First-principles data

r²SCAN+U+rVV10 gives monoclinic Tl2Cu3Br8 (C2/m) a band center ε_4p − EF of occupied Br states of -2.79 eV.